First-principles data

When RuPtAl₂ [P4/mmm] is calculated with LAK, the electronic DOS in a window of about ±0.2 eV centered on the Fermi energy is 0.140 states/eV per atom.